First-principles data

LaYAl2O6 (space group #155), +1.2% isotropic strain within the (0001) plane
functional: DFT-PBEsol
hole mass (harmonic mean over directions): 0.959 m_e
energy relative to the unstrained cell: 4.034 meV/atom
mean in-plane stress, positive in tension: 5.378 GPa

WMoS2Se2 (space group #6), -3% isotropic strain within the (001) plane
functional: PBE+D3(BJ)
hole mass (harmonic mean over directions): 0.963 m_e
energy relative to the unstrained cell: 28.73 meV/atom
mean in-plane stress, positive in tension: -8.593 GPa